Simulation summary

Crystal & Symmetry & Functional & Remark & net magnetization [μ_B/atom] \\
\hline
Dion–Jacobson CsBiNb2O7 & - & HSE06 & - & 0.00 \\
tetragonal Zr$_{4}$RhCu intermetallic & #97 & PBEsol & - & 0.00 \\
tetragonal KNa$_{2}$Li$_{2}$Bi$_{4}$ intermetallic & #139 & r²SCAN+rVV10 & - & 0.00 \\
Mg2Pd4GeSi & P4/mmm & r2SCAN & - & 0.00 \\
TaSbO4 & Cc & PBEsol & - & 0.00 \\
orthorhombic InSnTeI & #31 & vdW-DF3-opt2 & - & 0.00 \\
trigonal BaGaSiH & #156 & HSE06 & - & 0.00 \\
hexagonal YbAgPb intermetallic & #187 & r2SCAN & - & 0.00 \\
orthorhombic Ba$_{2}$Cd$_{3}$Bi$_{4}$ intermetallic & #64 & r²SCAN+rVV10 & - & 0.00 \\
tetragonal Ca$_{4}$GeS$_{5}$ & #139 & HSE06 & - & 0.00 \\
orthorhombic iron telluride FeTe & #38 & r2SCAN & - & 0.00 \\
hexagonal Zr$_{2}$MoTc$_{3}$ intermetallic & #194 & r2SCAN & - & 0.00 \\
hexagonal lutetium rhodium boride LuRh$_{3}$B$_{2}$ & #191 & PBEsol & - & 0.00 \\
cubic iridium gallium silicide IrGaSi & #216 & PBEsol & - & 0.00 \\
Ba2NF & P-3m1 & r2SCAN & - & 0.00 \\
LiZnPS4 & I-4 & r²SCAN+rVV10 & - & 0.00 \\
tetragonal NbBO$_{4}$ & #88 & r2SCAN & - & 0.00 \\
tetragonal thorium platinum silicide ThPt$_{2}$Si$_{2}$ & #139 & r2SCAN & - & 0.00 \\
trigonal Lu$_{3}$ScS$_{2}$Cl$_{4}$ & #156 & r²SCAN+rVV10 & - & 0.00 \\
Sc6ReTe2 & P-62m & r2SCAN & - & 0.00 \\
orthorhombic MoI$_{2}$F$_{6}$ & #69 & optB86b-vdW & - & 0.00 \\
rhombohedral Ba$_{5}$Se$_{3}$Cl$_{4}$ & #166 & r²SCAN+rVV10 & - & 0.00 \\
orthorhombic calcium tantalum oxide Ca$_{2}$TaO$_{4}$ & #61 & r²SCAN+rVV10 & the magnetic order is undecided & 0.11 \\
tetragonal lithium zinc fluoride Li$_{2}$ZnF$_{4}$ & #121 & rev-vdW-DF2 & - & 0.00 \\